DFT results

DFT-r2SCAN predicts that CaB₂C₁₄ in Pm has a bulk modulus of 125 GPa.